Computed values

According to rev-vdW-DF2, HF adsorbed on F-precovered Rh(111) with 9.9 F atoms per nm² (simulation cell of 1.01 nm² in the surface plane) (remark: an adsorbed state may be short-lived) has a nearest surface Rh distance from adsorbate F of 2.16 Å and a F–H bond length in the adsorbate of 1.06 Å.